First-principles data

1. Si3N4 on (111)-oriented Si, Si atom (bonded to 3 N at 1.72 to 1.80 Å; 3.5 Å from the defect's centre; 4.0 Å into the amorphous Si3N4 from the other interface) at an N vacancy (charge 0; spin moment 1 μB; 4.2 Å into the amorphous Si3N4 from the interface) in a stack: DFT-HSE06 (remark: one small model of the interface; atoms move off their sites) Si IAO charge (ground state) 1.11 e
2. SiO2-on-Si3N4 structure, Si atom (bonded to 3 N at 1.80 to 2.12 Å; 3.4 Å from the defect's centre; 6.3 Å into the amorphous Si3N4 from the other interface) at an N vacancy (charge -2; spin moment 1 μB; 4.6 Å into the amorphous Si3N4 from the interface) in a stack: DFT-HSE06 (remark: one small model of the interface; atoms move off their sites) Si IAO charge (ground state) 0.59 e
3. SiO2 on (110)-oriented Si, Si atom (bonded to 1 H at 1.55 Å, 1 O at 1.73 Å and 3 Si at 2.41 to 2.46 Å; bonded to the added H; 0.6 Å into the Si from the interface) at interstitial H (charge -1; 0.3 Å into the Si from the interface) in a stack: DFT-HSE06 (remark: one small model of the interface) Si IAO charge (ground state) 0.47 e